DFT results

Task: estimate the HSE06 (relaxed in HSE06) result for interstitial O in amorphous Ga-Zn oxide (Ga:Zn = 2:1) (at a site where it rests at charge 0 as a peroxide ion, with O bonded to Ga at 1.89 Å, Zn at 2.22 Å, and O bonded to Ga at 1.86 Å, Zn at 2.05 Å) (remark: a learned potential made the glass; not checked against measurements, and a related check on crystals missed; one site in one model).
Answer: transition level below conduction band (0/-1) 1.38 eV, transition level below conduction band (-1/-2) 1.99 eV, transition level above valence band (0/-2) 1.66 eV, transition level above valence band (0/-1) 1.97 eV and transition level above valence band (-1/-2) 1.35 eV

Task: estimate the harmonic transition-state theory on optB88-vdW//rev-vdW-DF2 result for the dissociation of adsorbed CH3CH2NHCH3 into adsorbed CH3CHNHCH3 and H on Rh(111) (remark: the same calculation in rev-vdW-DF2 missed its lab check on barriers).
Answer: log10 of the forward rate constant in s⁻¹ (200 °C) 6.1, log10 of the forward rate constant in s⁻¹ (300 °C) 7.3, log10 of the forward rate constant in s⁻¹ (400 °C) 8.1, log10 of the backward rate constant in s⁻¹ (300 °C, per site at unit coverages) 5.5 and log10 of the reaction probability per collision from the gas (300 °C) 0.0

Task: estimate the rev-vdW-DF2 result for the conversion of adsorbed CH3NCH2 and adsorbed oxygen into adsorbed CH3NCH and adsorbed OH on Mo(321) (remark: not checked against measurements).
Answer: reaction energy (each species adsorbed separately) 0.31 eV

Q: What does RPBE//r2SCAN+rVV10 give for the reaction SiHCl3(g) → SiHCl2* + Cl* (dissociative adsorption) at the two atoms of one dimer (bare Si and bare Si) on Si(001)-(2×1) with spectator H adatoms and a single Ge atom buried directly below the reaction site (cell cross-section 2.36 nm² parallel to the surface) (remark: not checked against measurements)?
A: The adsorption energy before reaction (negative if bound) is 0.17 eV and the reaction energy (from the separated reactants to the product) is -1.51 eV.